am-InGaZnO4, O atom (bonded to 3 Ga; 3.00 Å from the defect) at an O vacancy holding two H (charge 0; as two H on metals; the missing O was bonded to 1 In and 2 Ga; nearest metals Ga at 2.0 Å, Ga at 2.0 Å, In at 2.4 Å, Zn at 2.9 Å and Zn at 3.0 Å)
functional: r²SCAN
remark: such values missed their lab check; a learned potential made the glass
¹⁷O quadrupole coupling constant (C_Q): 5.10 MHz
asymmetry parameter of the nuclear quadrupole interaction: 0.44